Simulation summary

| Compound | Symmetry | Case | Functional | Result |
|---|---|---|---|---|
| CaCo<sub>2</sub>Si<sub>2</sub> | I4/mmm, No. 139 | wavelength: 633, thickness: 10 | GGA-PBEsol | metric chroma (C*) 6; flat-surface solar absorptance 46 %; T<sub>vis</sub> (10 nm film) 36 %; hyperbolic bandwidth 0.00 eV |
| RbIr<sub>4</sub>Si<sub>3</sub> | P4/mmm, No. 123 | wavelength: 633, thickness: 10 | r²SCAN | metric chroma (C*) 6; flat-surface solar absorptance 50 %; visible light transmission (VLT) at 10 nm film thickness 30 %; hyperbolic bandwidth 0.25 eV; polarization-dependent reflectance difference (633 nm) 2 points |
| TaWAs<sub>4</sub> | Cm, No. 8 | wavelength: 633, thickness: 10 | r²SCAN | metric chroma (C*) 1; flat-surface solar absorptance 54 %; T<sub>vis</sub> (10 nm film) 24 %; hyperbolic bandwidth 0.10 eV |
| Mg<sub>6</sub>PdAl<sub>2</sub> | P-62m, No. 189 | wavelength: 532, thickness: 10 | GGA-PBE | metric chroma (C*) 1; flat-surface solar absorptance 18 %; visible light transmission (VLT) at 10 nm film thickness 18 %; hyperbolic bandwidth 0.00 eV; polarization-dependent reflectance difference (532 nm) 2 points |
| NbCr<sub>2</sub>Al | P4<sub>2</sub>/mmc, No. 131 | wavelength: 633, thickness: 10 | GGA-PBEsol | metric chroma (C*) 3; flat-surface solar absorptance 34 %; visible light transmission (VLT) at 10 nm film thickness 11 %; hyperbolic bandwidth 0.00 eV; polarization-dependent reflectance difference (633 nm) 5 points; ⟨σ<sub>abs</sub>⟩/V over the 400–700 nm band for a small sphere in H₂O 10.3 μm² per μm³ |
| PdCd2 | Pnma | wavelength: 633, thickness: 10 | r²SCAN | metric chroma (C*) 20; flat-surface solar absorptance 24 %; visible light transmission (VLT) at 10 nm film thickness 41 %; hyperbolic bandwidth 0.00 eV; polarization-dependent reflectance difference (633 nm) 12 points |
| Y<sub>2</sub>AlSi<sub>2</sub> | Immm, No. 71 | wavelength: 300, thickness: 10 | GGA-PBE | metric chroma (C*) 2; flat-surface solar absorptance 47 %; T<sub>vis</sub> (10 nm film) 22 %; hyperbolic bandwidth 0.00 eV |
| Nb<sub>3</sub>Te<sub>4</sub> | Pm-3m, No. 221 | wavelength: 633, thickness: 10 | GGA-PBEsol | metric chroma (C*) 12; flat-surface solar absorptance 33 %; visible light transmission (VLT) at 10 nm film thickness 37 %; hyperbolic bandwidth 0.00 eV; polarization-dependent reflectance difference (633 nm) 0 points; redness minus yellowness (a* − b*) -14 |